First-principles data

[r2SCAN+rVV10] single Zn adatom at a close-packed step on the Nb(110) surface (remark: this method missed its lab check on barriers; the program warned about an electronic state; the slab's magnetism may be an artefact): terrace hopping barrier, upper terrace = 0.143 eV, diffusion barrier for hopping along the lower step edge = 0.270 eV, energy barrier for an adatom at the upper step edge to hop down to the lower terrace = 0.466 eV, ESB for a descending hop (descent transition state relative to terrace transition state) = 0.397 eV, push-out barrier for step descent, from the upper edge = 0.662 eV, Ehrlich-Schwoebel (ES) barrier, exchange mechanism, as descent saddle minus terrace saddle = 0.593 eV